| compound | method | shortest interatomic distance to Ir at the equilibrium adsorption site (lowest in energy) [Å] | adatom height at the lowest-energy site, relative to the outermost atom of the clean surface [Å] | Bader charge at the most stable site [e] | unsigned Hirshfeld spin moment of the adatom in its ground-state adsorption site [μB] | ΔE(hcp − fcc) [eV] |
|---|---|---|---|---|---|---|
| Ge adatom on Ir(111) | r2SCAN+rVV10 | 2.47 | 1.91 | 0.51 | 0.00 | -0.015 |